Relaxed structures from a DFT study of these cases:
- an N dangling bond (backed by two Si) with added F near the interface of Si3N4 on the polar faces of GaN
- an N dangling bond (backed by two Si) near the interface of Si3N4 on the polar faces of GaN

They can include metastable forms and reference structures, such as a clean host or a free molecule. Learned potentials proposed many of the starting structures, and made any amorphous part.

A periodic cell (Ga75H20N146Si50, charge -1), relaxed in r2SCAN:
291
Lattice="11.4786 0 0 -0.4415 11.4701 0 -0.2932 -0.2245 23.9293" pbc="T T T"
H 7.235 10.311 0.024
N 10.16 1.236 0.448
N 0.034 6.631 0.542
N 9.184 4.407 0.688
N 6.995 1.969 0.806
N 3.839 2.717 0.838
N 0.762 3.572 0.837
N 6.134 4.985 0.767
N 2.167 8.86 0.829
N 10.539 9.639 0.781
N 4.304 11.091 0.785
N 1.685 0.436 0.851
N 3.058 5.78 0.871
N 8.304 7.359 0.926
N 5.265 8.082 0.893
N 7.417 10.408 1.013
Ga 8.742 2.502 1.246
Ga 10.136 7.841 1.341
Ga 9.232 10.978 1.311
Ga 6.526 0.276 1.445
Ga 3.377 0.905 1.448
Ga 0.402 1.685 1.354
Ga 5.689 3.176 1.402
Ga 10.952 4.879 1.414
Ga 4.755 6.264 1.409
Ga 1.782 7.032 1.359
Ga 0.841 10.185 1.382
Ga 2.583 4.086 1.458
Ga 7.847 5.563 1.457
Ga 3.917 9.342 1.49
Ga 6.999 8.618 1.555
N 0.355 1.745 3.336
N 8.797 2.508 3.27
N 10.967 4.836 3.338
N 1.692 7.093 3.349
N 10.106 7.85 3.307
N 9.22 10.941 3.296
N 6.533 0.199 3.401
N 3.475 0.951 3.404
N 5.654 3.264 3.367
N 2.57 4.005 3.405
N 7.875 5.553 3.38
N 4.816 6.32 3.383
N 3.909 9.366 3.411
N 0.814 10.125 3.36
N 7.002 8.616 3.461
Ga 1.682 0.454 3.982
Ga 10.091 1.24 3.989
Ga 7.012 2 3.955
Ga 3.901 2.737 4.025
Ga 0.803 3.513 3.995
Ga 9.211 4.27 3.98
Ga 6.102 5.032 4.017
Ga 3.024 5.809 3.978
Ga -0.052 6.605 4.013
Ga 8.352 7.338 4.014
Ga 2.121 8.864 4.019
Ga 10.53 9.649 3.972
Ga 7.456 10.431 4.004
Ga 5.229 8.086 4.056
Ga 4.343 11.16 4.053
N 7.007 1.99 5.928
N 9.214 4.278 5.932
N 3.021 5.808 5.944
N 10.527 9.65 5.933
N 1.687 0.459 5.957
N 10.092 1.226 5.954
N 3.901 2.746 5.976
N 0.809 3.513 5.951
N 6.114 5.035 5.96
N -0.067 6.586 5.961
N 8.343 7.347 5.956
N 5.227 8.098 5.99
N 2.13 8.878 5.968
N 7.454 10.417 5.957
N 4.343 11.162 5.997
Ga 6.559 0.211 6.599
Ga 3.445 0.968 6.62
Ga 0.379 1.734 6.622
Ga 8.762 2.495 6.586
Ga 5.673 3.246 6.592
Ga 2.576 4.026 6.599
Ga 10.979 4.791 6.591
Ga 7.883 5.556 6.564
Ga 4.783 6.302 6.599
Ga 1.712 7.088 6.593
Ga 10.103 7.881 6.602
Ga 7.003 8.628 6.578
Ga 3.894 9.374 6.612
Ga 0.808 10.153 6.619
Ga 9.215 10.913 6.611
N 8.758 2.499 8.537
N 5.667 3.239 8.541
N 10.992 4.793 8.541
N 7.879 5.568 8.5
N 4.788 6.29 8.544
N 1.717 7.091 8.533
N 10.108 7.907 8.55
N 6.996 8.63 8.52
N 3.892 9.359 8.55
N 6.548 0.197 8.559
N 3.445 0.968 8.573
N 0.387 1.73 8.593
N 2.577 4.021 8.556
N 0.815 10.149 8.588
N 9.214 10.911 8.57
Ga 9.205 4.303 9.13
Ga -0.054 6.604 9.141
Ga 8.334 7.357 9.124
Ga 5.233 8.084 9.145
Ga 10.085 1.229 9.198
Ga 6.992 1.982 9.192
Ga 3.897 2.752 9.22
Ga 0.833 3.516 9.244
Ga 6.127 5.019 9.162
Ga 3.014 5.803 9.202
Ga 2.133 8.862 9.226
Ga 7.443 10.401 9.195
Ga 4.318 11.144 9.181
Ga 1.706 0.443 9.283
Ga 10.545 9.683 9.291
N 8.344 7.378 11.036
N 10.062 1.243 11.135
N 9.199 4.343 11.051
N 6.14 4.984 11.11
N 3.005 5.805 11.143
N -0.059 6.637 11.057
N 5.244 8.046 11.078
N 4.278 11.095 11.112
N 6.993 1.964 11.155
N 3.895 2.757 11.169
N 0.828 3.528 11.236
N 2.146 8.835 11.178
N 7.428 10.397 11.16
N 1.712 0.427 11.253
N 10.553 9.745 11.318
Ga 6.474 0.161 11.726
Ga 8.774 2.566 11.702
Ga 10.962 4.869 11.658
Ga 7.87 5.624 11.72
Ga 4.796 6.25 11.719
Ga 10.091 7.899 11.737
Ga 6.996 8.588 11.709
Ga 5.665 3.215 11.788
Ga 1.676 7.054 11.822
Ga 3.932 9.285 11.758
Ga 3.481 0.963 11.872
Ga 0.352 1.71 11.853
Ga 2.606 4.054 11.93
Ga 9.126 11.003 11.885
Ga 0.931 10.107 12.021
H 3.698 1.096 13.439
H 0.218 1.509 13.388
N 8.955 2.95 13.549
N 6.11 0.009 13.554
N 10.797 5.202 13.584
N 8.084 5.772 13.632
N 5.016 6.095 13.611
N 9.994 7.818 13.631
N 6.981 8.275 13.593
N 1.399 7.135 13.738
N 4.059 8.684 13.74
N 2.95 4.29 13.791
N 9.036 -0.01 13.932
N 5.583 3.127 13.864
H -0.012 4.535 14.01
N 1.56 9.823 13.951
H 6.554 3.38 14.084
Si 9.156 4.572 14.083
H 4.265 9.618 14.13
Si 8.398 7.416 14.154
Si 5.492 7.606 14.203
Si -0.217 6.838 14.27
Si 4.556 4.637 14.373
H 0.455 2.648 14.463
Si 2.379 8.345 14.487
H 9.337 10.969 14.494
Si 5.608 1.329 14.611
Si 6.968 11.176 14.624
Si 8.851 1.714 14.716
N 0.553 3.407 15.14
N 7.276 1.374 15.286
Si 2.186 3.892 15.264
Si 0.883 10.603 15.252
N 1.519 0.803 15.526
N 9.21 4.326 15.747
N 10.653 10.65 15.668
N 3.372 2.714 15.801
N 4.671 0.456 15.904
N 10.11 1.838 15.909
N 5.691 7.648 15.91
N 8.465 7.848 15.859
N 6.598 10.171 15.93
N -0.389 6.782 16.015
N 4.708 4.801 16.1
Si 10.623 3.458 16.173
N 2.808 8.048 16.163
Si -0.089 0.803 16.299
Si 3.004 1.175 16.369
H 9.046 5.112 16.363
N 1.96 5.252 16.39
Si 7.037 8.585 16.447
Si 9.803 7.577 16.902
Si 4.366 7.924 16.904
N 1.252 9.97 16.862
Si 5.269 10.869 16.919
Si 4.493 3.291 17.002
H 6.454 2.097 17.089
Si 3.454 5.366 17.214
Si 0.512 5.746 17.151
Si -0.379 10.191 17.291
N 4.248 9.577 17.531
N 11.077 4.206 17.614
Si 2.506 9.193 17.603
N 5.711 2.37 17.736
H 6.811 6.035 17.845
N 10.286 8.909 17.94
N -0.173 0.299 18
N 2.703 1.276 17.976
N 9.396 6.423 18.09
N 4.065 6.689 18.098
N 6.854 0.112 18.181
N 3.476 3.99 18.216
N 7.086 8.759 18.158
N 0.607 6.744 18.587
H 8.739 2.132 18.673
Si 7.928 5.979 18.801
Si 2.666 2.632 18.894
Si 7.372 10.354 18.888
N 9.646 2.197 19.129
Si 10.071 3.874 19.055
Si 5.905 1.267 19.153
N 8.358 4.416 19.345
N 2.11 8.85 19.336
Si 10.369 0.673 19.417
Si 10.571 6.502 19.371
N 8.976 10.661 19.52
Si 10.111 9.289 19.644
Si 6.5 8.116 19.721
Si 4.274 6.267 19.818
Si 1.611 7.266 19.939
N 4.985 -0.072 19.976
N 1.289 3.004 19.958
N 10.934 4.97 20.077
N 3.786 2.308 20.16
N 5.43 4.899 20.177
N 2.567 5.857 20.276
N 7.5 6.854 20.252
N 9.902 7.76 20.318
N 4.895 7.913 20.274
N 6.641 9.742 20.325
N 6.392 2.466 20.379
Si 7.11 4.026 20.437
N 2.141 0.301 20.583
Si 1.137 4.628 20.598
N -0.029 9.877 20.599
Si 1.719 10.066 20.585
Si 3.771 0.743 20.796
Si 4.884 3.366 20.757
Si 4.78 9.729 20.81
N 10.986 0.928 21.143
Si 1.133 1.593 21.05
H -0.386 10.694 21.112
Si 8.698 7.366 21.469
H 0.171 8.235 21.525
N 0.708 7.368 21.565
N 3.145 9.85 21.689
Si 7.263 10.084 21.92
N 8.365 0.277 22.156
N 7.366 4.297 22.179
N 0.779 4.826 22.317
N 8.211 8.737 22.33
N 4.521 3.639 22.425
N 9.55 6.022 22.366
N 5.538 10.133 22.419
H 7.561 0.818 22.497
N 4.091 0.933 22.484
Si 9.808 1.255 22.488
N 1.675 2.3 22.545
N 10.121 3.032 22.526
H 5.505 6.125 22.572
Si -0.157 6.233 22.637
Si 8.972 4.393 22.835
Si 5.79 4.722 22.94
Si 3.43 2.4 23.039
Si 0.386 3.351 23.039
Si 4.053 10.819 22.956
H 1.935 8.636 23.736
H 10.173 9.398 23.689
H 7.958 7.292 23.844
H 5.01 7.917 23.803

A periodic cell (Ga75H20N146Si50, charge +1), relaxed in r2SCAN:
291
Lattice="11.4786 0 0 -0.4415 11.4701 0 -0.2932 -0.2245 23.9293" pbc="T T T"
H 7.258 10.273 0.02
N 10.161 1.235 0.434
N 0.031 6.636 0.557
N 9.185 4.409 0.689
N 1.683 0.432 0.831
N 6.991 1.966 0.788
N 3.837 2.714 0.828
N 0.764 3.566 0.833
N 6.124 4.978 0.759
N 2.165 8.857 0.831
N 10.536 9.634 0.786
N 4.295 11.101 0.76
N 3.055 5.776 0.864
N 8.3 7.353 0.934
N 5.263 8.08 0.894
N 7.415 10.401 1.008
Ga 8.735 2.499 1.249
Ga 9.231 10.972 1.315
Ga 6.528 0.273 1.438
Ga 0.402 1.678 1.357
Ga 5.69 3.169 1.408
Ga 10.952 4.873 1.426
Ga 4.748 6.262 1.418
Ga 1.786 7.03 1.374
Ga 10.13 7.841 1.359
Ga 0.839 10.183 1.386
Ga 3.367 0.904 1.452
Ga 2.584 4.086 1.467
Ga 7.839 5.557 1.464
Ga 3.915 9.344 1.483
Ga 6.995 8.612 1.565
N 0.354 1.735 3.335
N 8.794 2.498 3.267
N 10.967 4.825 3.344
N 10.103 7.84 3.318
N 9.218 10.932 3.296
N 6.53 0.19 3.394
N 3.471 0.942 3.402
N 5.651 3.253 3.368
N 2.569 3.995 3.409
N 7.87 5.541 3.383
N 4.812 6.309 3.387
N 1.692 7.083 3.357
N 3.908 9.36 3.405
N 0.813 10.118 3.361
N 6.999 8.605 3.467
Ga 1.679 0.444 3.988
Ga 10.09 1.23 3.989
Ga 7.009 1.988 3.957
Ga 3.899 2.726 4.03
Ga 0.802 3.501 4
Ga 9.208 4.259 3.982
Ga 6.098 5.021 4.024
Ga 3.022 5.798 3.988
Ga -0.053 6.594 4.021
Ga 8.348 7.326 4.019
Ga 2.121 8.856 4.021
Ga 10.529 9.641 3.975
Ga 7.453 10.421 4.004
Ga 5.224 8.076 4.057
Ga 4.341 11.151 4.053
N 7.003 1.974 5.932
N 9.213 4.261 5.936
N 10.527 9.634 5.938
N 1.685 0.444 5.964
N 10.091 1.211 5.956
N 3.899 2.729 5.983
N 0.808 3.496 5.959
N 6.11 5.018 5.968
N 3.019 5.788 5.954
N -0.067 6.568 5.969
N 8.34 7.329 5.961
N 5.222 8.079 5.994
N 2.128 8.86 5.974
N 7.45 10.401 5.958
N 4.339 11.146 6
Ga 6.556 0.194 6.596
Ga 3.443 0.951 6.623
Ga 0.377 1.718 6.625
Ga 8.76 2.478 6.583
Ga 5.669 3.229 6.595
Ga 2.574 4.008 6.605
Ga 10.977 4.773 6.593
Ga 7.881 5.538 6.564
Ga 4.778 6.283 6.605
Ga 1.712 7.068 6.598
Ga 10.101 7.863 6.599
Ga 7 8.61 6.573
Ga 3.892 9.356 6.611
Ga 0.807 10.137 6.619
Ga 9.213 10.898 6.604
N 8.756 2.478 8.54
N 7.876 5.545 8.505
N 1.719 7.06 8.547
N 6.992 8.604 8.521
N 6.544 0.174 8.563
N 3.442 0.948 8.587
N 0.387 1.709 8.605
N 5.661 3.216 8.555
N 2.574 3.995 8.571
N 10.99 4.769 8.55
N 4.779 6.263 8.56
N 10.108 7.883 8.552
N 3.891 9.335 8.555
N 0.818 10.13 8.597
N 9.213 10.89 8.568
Ga 9.202 4.281 9.128
Ga -0.057 6.579 9.14
Ga 8.332 7.333 9.117
Ga 5.231 8.058 9.139
Ga 10.083 1.208 9.191
Ga 6.992 1.958 9.183
Ga 3.892 2.729 9.224
Ga 0.83 3.494 9.248
Ga 6.126 4.998 9.158
Ga 3.008 5.769 9.219
Ga 2.132 8.834 9.216
Ga 7.443 10.373 9.177
Ga 4.315 11.119 9.172
Ga 1.703 0.424 9.287
Ga 10.543 9.658 9.271
N 8.343 7.352 11.036
N 10.059 1.22 11.135
N 9.194 4.317 11.056
N 6.14 4.96 11.12
N -0.063 6.609 11.064
N 5.241 8.01 11.082
N 7.432 10.363 11.15
N 4.275 11.063 11.116
N 6.993 1.933 11.16
N 3.893 2.728 11.197
N 2.996 5.747 11.188
N 2.144 8.796 11.178
N 1.716 0.408 11.287
N 0.824 3.504 11.259
N 10.553 9.716 11.309
Ga 6.481 0.122 11.693
Ga 8.773 2.542 11.697
Ga 10.952 4.845 11.657
Ga 7.873 5.602 11.716
Ga 4.792 6.217 11.713
Ga 10.089 7.874 11.725
Ga 6.995 8.558 11.697
Ga 3.929 9.248 11.742
Ga 5.673 3.192 11.76
Ga 1.669 7.018 11.82
Ga 9.13 10.972 11.848
Ga 3.495 0.929 11.865
Ga 0.339 1.69 11.861
Ga 2.593 3.996 11.967
Ga 0.923 10.07 11.985
H 0.161 1.553 13.401
N 6.128 -0.049 13.532
H 3.82 1.103 13.46
N 8.932 2.931 13.555
N 10.775 5.181 13.598
N 8.071 5.76 13.639
N 4.97 6.051 13.626
N 9.999 7.803 13.627
N 6.974 8.249 13.59
N 4.057 8.635 13.742
N 1.412 7.063 13.756
N 9.045 -0.034 13.928
N 5.581 3.093 13.901
N 2.963 4.075 13.921
N 1.56 9.753 13.937
H -0.034 4.52 14.01
H 6.552 3.354 14.121
Si 9.131 4.552 14.091
Si 8.403 7.403 14.149
H 4.268 9.572 14.119
Si 5.492 7.568 14.193
Si -0.223 6.816 14.27
Si 4.555 4.588 14.377
Si 5.648 1.296 14.528
H 0.414 2.693 14.466
Si 2.385 8.293 14.477
H 9.344 10.942 14.474
Si 6.984 11.13 14.602
Si 8.845 1.683 14.703
N 0.5 3.399 15.204
Si 0.883 10.568 15.197
N 1.539 0.79 15.344
N 7.265 1.333 15.271
Si 2.09 3.927 15.369
N 10.696 10.644 15.689
N 9.157 4.316 15.766
N 4.676 0.464 15.876
N 10.086 1.822 15.915
N 5.701 7.624 15.904
N 8.482 7.86 15.855
N 6.6 10.152 15.921
N -0.385 6.795 16.022
N 4.672 4.748 16.096
Si 3.025 0.989 16.157
Si 10.559 3.457 16.216
N 2.805 8.044 16.178
Si -0.076 0.822 16.256
N 3.124 2.709 16.299
H 8.996 5.122 16.357
Si 7.048 8.567 16.443
N 1.939 5.273 16.455
Si 9.821 7.612 16.904
Si 4.391 7.952 16.894
N 1.376 10.141 16.876
Si 5.32 10.863 16.923
H 6.431 2.081 17.052
Si 4.562 3.38 17.14
Si 3.454 5.449 17.214
Si 0.47 5.772 17.188
Si -0.295 10.243 17.317
N 2.529 1.885 17.532
N 4.268 9.6 17.506
N 11.047 4.233 17.632
Si 2.533 9.191 17.594
N 5.713 2.339 17.735
H 6.822 6.057 17.845
N 10.377 8.94 17.936
N -0.094 0.365 17.985
N 9.403 6.473 18.105
N 4.1 6.739 18.097
N 6.886 0.125 18.161
N 7.1 8.768 18.151
N 3.566 4.152 18.315
N 0.605 6.762 18.613
H 8.742 2.158 18.664
Si 7.935 6.011 18.807
Si 7.403 10.363 18.874
Si 2.667 2.867 18.952
N 9.652 2.224 19.112
Si 10.055 3.909 19.078
Si 5.949 1.266 19.166
N 8.357 4.442 19.345
N 2.11 8.876 19.309
Si 10.389 0.711 19.397
Si 10.564 6.541 19.399
N 9.009 10.693 19.472
Si 10.135 9.32 19.639
Si 6.516 8.14 19.727
Si 4.291 6.287 19.83
N 4.992 -0.06 19.922
N 3.844 2.292 20.028
N 1.312 3.088 19.975
Si 1.61 7.302 19.956
N 10.922 5.004 20.097
N 5.453 4.911 20.181
N 2.577 5.907 20.293
N 7.506 6.875 20.259
N 9.898 7.809 20.329
N 4.905 7.942 20.27
N 6.662 9.772 20.31
N 2.152 0.371 20.388
N 6.417 2.479 20.371
Si 7.123 4.054 20.454
Si 1.723 10.11 20.534
Si 1.121 4.705 20.639
N -0.01 9.917 20.591
Si 4.904 3.365 20.737
Si 3.777 0.745 20.754
Si 4.787 9.75 20.792
Si 1.141 1.621 21.024
N 11.005 0.96 21.112
H -0.373 10.728 21.111
Si 8.696 7.397 21.487
H 0.165 8.258 21.539
N 0.702 7.391 21.573
N 3.131 9.922 21.635
Si 7.261 10.118 21.918
N 8.369 0.306 22.128
N 7.367 4.31 22.185
N 0.777 4.85 22.341
N 8.199 8.769 22.332
N 4.067 0.957 22.431
N 4.504 3.639 22.388
N 9.547 6.047 22.373
N 5.524 10.17 22.385
H 7.572 0.851 22.482
Si 9.81 1.273 22.494
N 1.676 2.308 22.518
N 10.126 3.048 22.513
H 5.484 6.124 22.564
Si -0.164 6.258 22.672
Si 8.972 4.409 22.848
Si 5.778 4.726 22.94
Si 4.044 10.85 22.941
Si 3.422 2.412 23.039
Si 0.383 3.36 23.042
H 1.921 8.625 23.738
H 10.17 9.392 23.695
H 5.012 7.902 23.803
H 7.952 7.276 23.853

A periodic cell (Ga75H20N146Si50, charge +1, net moment 2 μB), relaxed in r2SCAN:
291
Lattice="11.4786 0 0 -0.4415 11.4701 0 -0.2932 -0.2245 23.9293" pbc="T T T"
H 7.244 10.298 0.014
N 10.165 1.233 0.438
N 0.035 6.639 0.544
N 9.184 4.411 0.686
N 6.989 1.972 0.787
N 3.84 2.723 0.833
N 0.757 3.584 0.834
N 6.132 4.99 0.76
N 2.174 8.863 0.805
N 10.535 9.642 0.76
N 4.299 11.096 0.771
N 3.061 5.782 0.855
N 8.301 7.362 0.919
N 5.264 8.085 0.884
N 1.68 0.466 1.01
N 7.418 10.406 1.003
Ga 8.727 2.514 1.248
Ga 10.126 7.838 1.34
Ga 9.225 10.978 1.313
Ga 6.542 0.279 1.442
Ga 0.322 1.765 1.391
Ga 5.703 3.19 1.405
Ga 10.943 4.898 1.419
Ga 4.755 6.267 1.411
Ga 1.785 7.026 1.361
Ga 0.823 10.109 1.384
Ga 3.468 0.938 1.481
Ga 2.584 4.098 1.464
Ga 7.844 5.568 1.458
Ga 3.926 9.34 1.486
Ga 6.997 8.617 1.556
N 0.358 1.744 3.336
N 8.798 2.508 3.263
N 10.968 4.838 3.337
N 1.693 7.099 3.342
N 10.108 7.855 3.3
N 0.819 10.143 3.331
N 9.22 10.943 3.288
N 6.532 0.202 3.393
N 3.471 0.952 3.405
N 5.654 3.264 3.363
N 2.57 4.008 3.402
N 7.876 5.554 3.376
N 4.814 6.321 3.378
N 3.91 9.369 3.402
N 7.002 8.616 3.457
Ga 1.683 0.46 4.012
Ga 10.08 1.238 3.998
Ga 7.012 2.001 3.963
Ga 3.905 2.752 4.037
Ga 0.806 3.527 4.007
Ga 9.209 4.273 3.984
Ga 6.103 5.036 4.022
Ga 3.026 5.815 3.986
Ga -0.052 6.609 4.017
Ga 8.351 7.339 4.017
Ga 2.13 8.863 4.019
Ga 10.522 9.651 3.972
Ga 7.453 10.429 4.007
Ga 5.231 8.084 4.058
Ga 4.353 11.154 4.062
N 7.007 1.988 5.928
N 9.215 4.275 5.931
N 3.021 5.805 5.944
N 10.533 9.649 5.923
N 1.687 0.458 5.961
N 10.094 1.224 5.951
N 3.901 2.743 5.977
N 0.809 3.51 5.952
N 6.114 5.033 5.959
N -0.065 6.584 5.958
N 8.344 7.346 5.953
N 5.225 8.096 5.987
N 2.127 8.879 5.96
N 7.455 10.415 5.953
N 4.342 11.161 5.995
Ga 6.562 0.209 6.603
Ga 3.449 0.967 6.631
Ga 0.377 1.734 6.633
Ga 8.762 2.494 6.59
Ga 5.675 3.245 6.598
Ga 2.577 4.025 6.608
Ga 10.978 4.79 6.595
Ga 7.883 5.554 6.567
Ga 4.783 6.299 6.605
Ga 1.712 7.085 6.597
Ga 10.103 7.878 6.601
Ga 7.003 8.624 6.579
Ga 3.894 9.37 6.615
Ga 0.808 10.149 6.629
Ga 9.216 10.91 6.611
N 8.759 2.493 8.537
N 5.666 3.233 8.545
N 10.992 4.786 8.541
N 7.879 5.561 8.5
N 4.786 6.283 8.549
N 1.719 7.083 8.535
N 10.109 7.902 8.546
N 6.995 8.623 8.518
N 3.891 9.352 8.548
N 6.547 0.19 8.559
N 3.445 0.963 8.578
N 0.389 1.724 8.597
N 2.577 4.014 8.561
N 0.817 10.144 8.591
N 9.216 10.905 8.565
Ga 9.205 4.297 9.131
Ga -0.054 6.597 9.141
Ga 8.335 7.35 9.123
Ga 5.234 8.076 9.145
Ga 10.085 1.223 9.199
Ga 6.993 1.975 9.192
Ga 3.897 2.746 9.225
Ga 0.833 3.511 9.249
Ga 6.128 5.013 9.164
Ga 3.013 5.794 9.209
Ga 2.135 8.853 9.226
Ga 7.445 10.392 9.189
Ga 4.318 11.135 9.18
Ga 1.706 0.438 9.29
Ga 10.545 9.675 9.288
N 8.345 7.369 11.035
N 10.063 1.235 11.135
N 9.197 4.332 11.052
N 6.141 4.975 11.114
N -0.06 6.627 11.058
N 5.245 8.034 11.079
N 4.278 11.083 11.113
N 6.993 1.952 11.158
N 3.896 2.746 11.18
N 0.828 3.52 11.244
N 3.003 5.785 11.157
N 2.147 8.821 11.178
N 7.432 10.384 11.153
N 1.716 0.419 11.267
N 10.554 9.734 11.313
Ga 6.479 0.144 11.712
Ga 8.775 2.557 11.701
Ga 10.958 4.861 11.657
Ga 7.872 5.616 11.719
Ga 4.796 6.239 11.714
Ga 10.091 7.89 11.733
Ga 6.998 8.578 11.704
Ga 5.669 3.206 11.781
Ga 1.673 7.041 11.82
Ga 3.932 9.272 11.754
Ga 3.488 0.95 11.87
Ga 0.349 1.703 11.857
Ga 2.603 4.033 11.936
Ga 9.128 10.991 11.871
Ga 0.928 10.092 12.008
H 3.751 1.097 13.447
H 0.202 1.521 13.394
N 6.117 -0.024 13.543
N 8.943 2.94 13.553
N 10.786 5.192 13.587
N 8.077 5.767 13.634
N 5.002 6.081 13.615
N 9.998 7.811 13.63
N 6.981 8.268 13.593
N 1.406 7.1 13.744
N 4.059 8.664 13.742
N 2.96 4.217 13.831
N 9.04 -0.025 13.928
N 5.578 3.109 13.885
N 1.56 9.789 13.947
H -0.024 4.526 14.006
H 6.55 3.36 14.107
Si 9.143 4.562 14.086
Si 8.401 7.409 14.15
H 4.264 9.6 14.126
Si 5.495 7.593 14.198
Si -0.22 6.825 14.267
Si 4.564 4.625 14.376
H 0.436 2.662 14.457
Si 2.383 8.318 14.48
H 9.34 10.952 14.482
Si 5.627 1.304 14.574
Si 6.976 11.147 14.612
Si 8.845 1.696 14.709
N 0.532 3.401 15.159
Si 0.881 10.576 15.235
N 7.269 1.347 15.281
Si 2.143 3.91 15.294
N 1.523 0.784 15.468
N 10.665 10.635 15.677
N 9.191 4.319 15.755
N 4.665 0.451 15.891
N 10.099 1.825 15.911
N 3.298 2.725 15.923
N 5.696 7.631 15.908
N 8.472 7.848 15.857
N 6.596 10.156 15.926
N -0.386 6.781 16.017
N 4.702 4.786 16.104
Si 10.598 3.452 16.185
N 2.809 8.034 16.169
Si -0.091 0.798 16.277
Si 3.014 1.108 16.271
H 9.028 5.112 16.361
N 1.952 5.254 16.412
Si 7.041 8.571 16.443
Si 9.809 7.582 16.899
Si 4.379 7.924 16.9
N 1.294 10.023 16.876
Si 5.284 10.857 16.914
Si 4.512 3.313 17.039
H 6.434 2.077 17.07
Si 3.453 5.391 17.213
Si 0.495 5.749 17.161
Si -0.352 10.199 17.299
N 4.254 9.577 17.524
N 11.069 4.205 17.622
Si 2.515 9.172 17.59
N 5.704 2.349 17.734
H 6.81 6.039 17.847
N 2.643 1.43 17.879
N 10.316 8.911 17.941
N -0.146 0.314 17.994
N 9.399 6.434 18.094
N 4.075 6.698 18.102
N 6.868 0.109 18.17
N 3.499 4.029 18.244
N 7.091 8.754 18.155
H 8.751 2.136 18.642
N 0.607 6.741 18.597
Si 7.93 5.987 18.799
Si 2.663 2.726 18.944
Si 7.383 10.348 18.877
N 9.643 2.2 19.128
Si 10.063 3.882 19.061
Si 5.936 1.261 19.151
N 8.357 4.422 19.343
N 2.113 8.847 19.325
Si 10.368 0.677 19.399
Si 10.567 6.509 19.377
N 8.986 10.663 19.505
Si 10.119 9.291 19.64
Si 6.506 8.117 19.72
Si 4.279 6.271 19.824
Si 1.61 7.269 19.941
N 4.989 -0.064 19.954
N 1.295 3.031 19.987
N 3.793 2.308 20.147
N 10.928 4.976 20.087
N 5.436 4.901 20.181
N 2.568 5.864 20.283
N 7.503 6.857 20.256
N 9.906 7.77 20.325
N 4.898 7.92 20.275
N 6.645 9.749 20.317
N 6.399 2.468 20.375
Si 7.115 4.034 20.438
N 2.147 0.326 20.469
Si 1.721 10.07 20.549
Si 1.128 4.66 20.614
N -0.019 9.884 20.597
Si 3.775 0.739 20.782
Si 4.895 3.366 20.753
Si 4.786 9.731 20.794
Si 1.126 1.589 21.035
N 10.988 0.928 21.13
H -0.382 10.701 21.104
Si 8.698 7.373 21.472
H 0.168 8.231 21.529
N 0.711 7.368 21.572
N 3.135 9.882 21.665
Si 7.266 10.091 21.912
N 8.363 0.286 22.148
N 7.362 4.301 22.179
N 0.783 4.82 22.329
N 8.215 8.749 22.33
N 4.516 3.638 22.417
N 9.551 6.026 22.37
N 5.534 10.141 22.405
H 7.559 0.829 22.487
N 4.061 0.93 22.473
Si 9.8 1.262 22.472
N 10.115 3.033 22.52
N 1.648 2.244 22.569
H 5.491 6.129 22.565
Si -0.157 6.235 22.645
Si 8.965 4.401 22.835
Si 5.786 4.731 22.936
Si 4.056 10.822 22.941
Si 3.435 2.406 23.036
Si 0.367 3.346 23.036
H 1.941 8.617 23.712
H 10.145 9.386 23.668
H 7.951 7.294 23.837
H 5.012 7.913 23.793
